r2SCAN run on TaMo5N9 (Cm), (131) surface finished: surface energy per unit area = 2.14 J/m²
r2SCAN+rVV10 run on rhombohedral ordered GeTe0.75Se0.25 (R3m), (10-11)-oriented surface finished: surface energy per unit area = 0.35 J/m²